DFT results

According to r²SCAN+rVV10, the reaction O-H* + Hf(NMe2)4 → O-Hf(NMe2)3* + HNMe2 (Hf(NMe2)4 = tetrakis(dimethylamido)hafnium) at a full inhibitor layer of butyl(dimethylamino)dimethylsilane (bound by SiMe2(nBu)(NMe2) + H* → SiC6H15* + C2H7N; 2.5 per nm²) on a-HfO₂ slab with 6.7 surface OH per nm² (in-plane cell area 1.19 nm²) (remark: not checked against measurements; a surface atom is drawn up, over an unknown barrier; an unconfirmed saddle; one patch of a glass that a learned potential made) has a ΔE_TS (vs. separated reactants) of 1.96 eV, a reaction barrier from the adsorbed state of 2.70 eV and an E_TS(inhibited) − E_TS(uninhibited), each at its best site of 4.02 eV.